Calculated properties

| formula | space group | case | functional | magnetic moment per atom [μB/atom] |
|---|---|---|---|---|
| α-Sr2CrO4 | I4/mmm | (0 0 1) facet, t_film = 6.3 Å | r2SCAN meta-GGA | 0.29 |